Simulation summary

With r2SCAN with HSE06 band edges, we obtain for O_i in hexagonal GaN (remark: a lower state may be missing) a zero-phonon line (ZPL) for electron capture at q = +1 of 2.04 eV, a Franck-Condon shift d_FC for capture of an electron by a center of charge +1 of 0.94 eV, a ⟨ħω⟩ (e⁻ capture, initial q = +1) of 84 meV, a classical barrier for electron capture by multiphonon emission at a center of charge +1 of 0.32 eV and a spectral width of the emission at T = 300 K (e⁻ capture, initial q = +1) of 0.69 eV.
With scalar-relativistic CCSD(T), we obtain for an isolated pair of neutral Pd and Hf atoms (lowest electronic state found, relative to the separate atoms) (remark: not checked against measurements; lacks spin-orbit coupling, which matters here) a V(r = 1.1 Å) of 135.8 eV, a V(r = 1.3 Å) of 50.67 eV, a V(r = 1.4 Å) of 30.23 eV, a V(r = 1.5 Å) of 17.23 eV, a V(r = 1.6 Å) of 9.134 eV and a V(r = 1.8 Å) of 0.978 eV.
Calculations on a near-interface Ga dangling bond with three N back-bonds at Al2SiO5/GaN(0001) (0.9 Å into the GaN from interface 1, the Ga face, (0001), of GaN against Al2SiO5, total charge 0, reaction: Ga• + HF → Ga-F + H) with r2SCAN+rVV10 (remark: one path at one site in one model; not checked against measurements) yield a TS energy referenced to the separated reactants, neutral dangling bond and gas-phase HF of 0.97 eV, a relative energy of the final state (zero: separated neutral dangling bond and HF gas molecule) of 0.29 eV and a reaction energy ΔE_r with non-interacting reactants and non-interacting products of 0.34 eV.
Calculations on the aqueous cleavage of the Si-C bond of Si(OH)3-CH2SiH3 (a cluster model of SiC or SiCO) by HF2⁻ (1 further explicit water, etchant at 1 mol/L, associative path) with ωB97M-V/SMD//B3LYP-D4 (remark: this method missed its lab check; B3LYP-D4 and ωB97M-V disagree, so the saddle may be misplaced; with so few waters the separated reactants lie too high, so the etchant seems too reactive) yield a gas-phase electronic term ΔE‡_gas of the Gibbs energy of activation at 25 °C of -4.8 kJ/mol, an implicit solvation contribution to the free energy barrier at 25 °C of 84.8 kJ/mol, a ΔZPVE term in ΔG‡ (25 °C) of 4.7 kJ/mol, a ΔH‡_thermal (25 °C, excl. ZPE) of -0.1 kJ/mol and a −TΔ‡S (25 °C) of 50.4 kJ/mol.
Calculations on F on O's site in alpha-quartz SiO2 (P3221) (in its lowest form at each charge) with r2SCAN (remark: not checked against measurements) yield a V_rel (q = -1, E_F = VBM) of 0.9 Å³, a relaxation volume of the defect with charge -1, electron chemical potential at the CBM of -14.0 Å³, a rate of change of the formation energy with equibiaxial tensile strain in (001), charge -1, Fermi level at the top of the valence band of -19 meV/%, a strain derivative of the defect formation energy for uniaxial stress along [100] (tensile strain positive), charge state -1, E_F at the VBM, minimum over defect orientations of -19 meV/% and a maximum strain derivative of the defect formation energy over orientations, uniaxial tension along [100], charge state -1, Fermi level at the VBM of 4 meV/%.
Calculations on the gas-phase ion-pair formation e⁻ + Si(NCO) → Si⁺ + NCO⁻ + e⁻ with PBE0-D3(BJ)//ωB97X-D3(BJ) (remark: not checked against measurements) yield a reaction threshold energy from thermochemistry at 0 K of 9.48 eV.
With HSE06, we obtain for nitrogen vacancy near the Al2O3/GaN(0001) interface (0.9 Å into the GaN from interface 2, the N face, (000-1), of GaN against Al2O3, at a site bonded to 1 Al + 3 Ga) (remark: one site in one model; one charge is only metastable; this method missed its lab check) a defect transition level above the valence band of GaN for charge -1 → 0, without lattice relaxation after the transition of 3.18 eV, a reorganization energy in the final charge state, q = -1 → 0 of 0.68 eV and a ΔQ (0/-1) of 2.9 amu^½ Å.
With RPBE on rescaled r2SCAN geometries, we obtain for a free-standing 0.59 nm diameter [001] nanowire of Mo2N (I41/amd) (18 atoms per repeat, as Mo12N6) a smearing-broadened DOS(E_F) for an in-gap Fermi level of 0.0663 states/(eV atom).